Simulation summary

DFT-r2SCAN gives Ta substituting for Ti in beta-dialuminium titanium pentaoxide in Cmcm (on 1 of 6 sublattice sites) an a of 3.599 Å, a b of 9.379 Å, a unit-cell parameter c of 9.739 Å, an average nearest-neighbor distance at the 6-coordinate dopant site of 1.986 Å and a ΔV_atom/V_atom of 1.237 %.
MACE-MPA-0 (machine-learned potential) predicts that Y substituting for Sr in SrRh2As2 in P21/c (1 in 8) has a ΔE_sub of 0.06 eV.
PET-OMat-S+D3(BJ) (machine-learned potential) predicts that Bi2CN17 in P1 (middle pair) has a pairwise interaction energy ΔE_int (positive = repulsive) of -0.112 eV.
DFT-HSE06 gives a neutral Pd-site vacancy (site 4 of 4) in BiNb2Pd9 in P4/mmm (vs. pure elements, 24 atoms/cell) (remark: doubtful: it includes the strain energy of another functional's geometry) an energy of formation of 1.74 eV.